Within r2SCAN, cubic perovskite caesium cadmium fluoride (space group No. 221) is found to have a ΔEf of -2.73 eV per atom.
B2 HfCo (space group Pm-3m) was studied in MACE-MPA-0 (machine-learned potential) (remark: not the ground state), where its aggregate compressional wave velocity VP equals 4.148 km/s, its shear sound speed (polycrystalline) equals 2.068 km/s and its θD from elastic constants equals 276.5 K.